Calculated properties

| Crystal | Symmetry | Case | Theory | Remark | Result | lab value |
|---|---|---|---|---|---|---|
| amorphous SiO2 with 4.1 OH per nm² | - | etch step (*O)3SiF + Cl2(g) → (*O)2SiClF + *OCl (Cl2 breaking the Si-O back bond), at the Si that starts bonded to F at 1.59, O at 1.60, O at 1.63 and O at 1.63 Å, whose 1.63 Å bond breaks, 1.45 nm² cell | HSE06-D3(BJ)//r2SCAN+rVV10 | r2SCAN+rVV10 missed its lab check on barriers; a lower path may exist; a spin crossing wasn't calculated; its electronic state is in doubt; one patch of a glass that a learned potential made; one site of one small amorphous model; the reference surface relaxed to a lower form; the surface is metastable, as it has a lower form | E_act (adsorbed reactants → TS) 3.41 eV; transition-state energy relative to the separated reactants 2.98 eV; reverse activation energy 2.55 eV; largest energy rise from any state to a later one on the reaction profile (overall barrier) 3.41 eV | - |
| monoclinic ZrO2 | - | Sc_Zr-Y_Zr, charge -1, spin 1/2, about C1 symmetry, nucleus: Zr with 7 O at 2.06 to 2.29 Å, 4.88 Å from the atom with the most spin | DD-PBE0 on HSE06 geometries | this charge is never the stable one | C_Q(⁹¹Zr) -23.1 MHz; integrated spin magnetization in the atom's Voronoi volume 0.001 electrons | - |
| orthorhombic TiSi2 | Cmcm | (010) surface plane, C49 structure, axes a < c < b, 20.3 Å slab, relaxed in the 1×1 cell, cut between atomic planes 1.57 Å apart, with Si outermost on both sides | r2SCAN | - | E_vac − E_F 4.18 eV | TiSi2 (Fddd): work function 3.95 eV |
| TS1 structure for attack of HF on AlCl2(H2O)-PH2 (a molecular model of AlP) leading to Al–P cleavage in water | - | 3 further explicit waters, etchant at 1 mol/L, a path on which the metal first binds the new group; at this point: 3 H transfers | ωB97M-V/SMD//B3LYP-D4 | - | Al-P WBO (bond to leaving group) 0.65; intrinsic atomic orbital partial charge on the central aluminum atom 1.05 e; intrinsic atomic orbital (IAO) charge of the departing phosphorus -0.12 e | - |